According to DFT-PBE, the (221) surface of ThBi (Pm-3m) has a γ_surf of 0.83 J m-2.
At the DFT-PBE level, the LaIr2Ga2(001) surface (P4/nmm) shows a γ_surf of 1.35 J m-2.
According to DFT-PBE, BaOs2Si2 (I4/mmm) has a theoretical density of 9.29 g/cm^3, an energy above the convex hull of competing phases of -61 meV/atom, an E_coh of 5.95 eV atom⁻¹ and a density of states at the Fermi energy of 0.46 per eV per atom.
According to DFT (r2SCAN), ZnSc2Ga2O7 (R3m) has a G of 76 GPa and a modulus of elasticity in tension of 201 GPa.
According to r²SCAN+rVV10, Zn2Ga2S5 (P-4) has a theoretical density of 3.88 g/cm^3, an energy above the convex hull of competing phases of 35 meV/atom and an E_coh of 3.63 eV atom⁻¹.
At the r²SCAN+rVV10 level, the Ba3ScPo2Se3(10-11) surface (P6_3/mcm) shows a γ_surf of 0.63 J m-2.
According to r²SCAN, Ge, doped with 10^19.95 cm⁻³ Ga, grown at 650 °C (remark: an upper limit) has a decimal logarithm of the compensation charge density in cm⁻³ of 12.
At the DFT (r2SCAN) level, sodium orthovanadate (Pnma) (ISPIN = 1) shows a formation energy from the elements of -2.35 eV atom⁻¹. When Na3VO4 (phase not stated) is measured, the formation enthalpy is -420 kcal/mol, or -2.28 eV/atom (298 K).